α-cristobalite SiO2(101) with 4.9 single silanols per nm², reaction O-ZnCl* + H2O → O-Zn(OH)* + HCl (co-reactant's ligand exchange; following O-H* + ZnCl2 → O-ZnCl* + HCl; the grafted Zn is bonded to one O and one OH of the surface), 1.63 nm² cell by HSE06-D3(BJ)//r2SCAN+rVV10 -> E_LUMO of the reacted slab vs. vacuum (any gas-phase product removed) -1.64 eV